{"compound": "La3Pd2Al9", "space_group": "Immm, orthorhombic", "method": "r2SCAN", "bulk modulus [GPa]": 80}
{"compound": "ZnGa2GeN4", "space_group": "I-42m, tetragonal", "method": "derived from a search for surface states (r2SCAN)", "remark": "may differ on a face or cut of like energy", "share of the crystal's semilocal gap that the face keeps [%]": 88}
{"compound": "Hf2Pd3Zn(0001) surface", "space_group": "P-3m1, trigonal", "method": "r2SCAN", "remark": "on (0001), S next to Hf, H to Hf and Pd", "barrier to splitting adsorbed H2S in r2SCAN [eV]": 0.12, "transition-state energy for splitting H2S in r2SCAN [eV]": -0.548}
{"compound": "Pb2Bi2Te4S", "space_group": "P-3m1, trigonal", "method": "the study of doping limits (r2SCAN+rVV10, against HSE06's band edges)", "n-type doping limit below the conduction-band bottom [eV]": 0.239, "p-type doping limit above the valence-band top [eV]": 0.17}